revPBE+D3(BJ) run on AlInPSb in Pmm2, -1% biaxial strain in the (001) plane finished: lowest optical-branch frequency at the BZ center (negative for an imaginary mode) = 55.40 cm⁻¹
SevenNet-0 (machine-learned potential) run on Cd3In2O6 in R3m finished: lowest optical-branch frequency at the BZ center (negative for an imaginary mode) = 32.79 cm⁻¹
EAM (force field) run on AlCu in R-3m, +2.4% uniaxial strain along [0001] finished: lowest optical-branch frequency at the BZ center (negative for an imaginary mode) = 155.2 cm⁻¹
PET-OMat-S (machine-learned potential) run on N2NbTa in Imm2 finished: lowest optical-branch frequency at the BZ center (negative for an imaginary mode) = 176.8 cm⁻¹
PET-MAD-S 1.6+D3(BJ) (machine-learned potential) run on AlN6Sc5 in C2/m finished: lowest optical-branch frequency at the BZ center (negative for an imaginary mode) = 185.4 cm⁻¹
PBEsol run on In2SSe, atomically thin sheet, +4% uniaxial strain in its plane, at right angles to a shortest lattice vector, other dimensions held finished: lowest optical-branch frequency at the BZ center (negative for an imaginary mode) = 38.29 cm⁻¹
MEAM (force field) run on Ni3Pd in P63/mmc finished: lowest optical-branch frequency at the BZ center (negative for an imaginary mode) = 114.8 cm⁻¹
PBE run on Ge in Cmcm finished: lowest optical-branch frequency at the BZ center (negative for an imaginary mode) = 30.77 cm⁻¹
LDA run on Al2Cu in P-3m1, +2% biaxial strain in the (0001) plane, other dimensions held finished: lowest optical-branch frequency at the BZ center (negative for an imaginary mode) = 158.8 cm⁻¹
SevenNet-l3i5+D3(BJ) (machine-learned potential) run on CaHBr in P4/nmm, +2% biaxial strain in the (001) plane, other dimensions held finished: lowest optical-branch frequency at the BZ center (negative for an imaginary mode) = 76.09 cm⁻¹
revPBE run on AsIn2P in P-4m2 finished: lowest optical-branch frequency at the BZ center (negative for an imaginary mode) = 59.03 cm⁻¹
GFN1-xTB (tight binding) run on Mo3S8Ta in Pmm2 (remark: doubtful: it relaxed to a cell whose proportions differ from the given one's by over 8%) finished: lowest optical-branch frequency at the BZ center (negative for an imaginary mode) = 20.38 cm⁻¹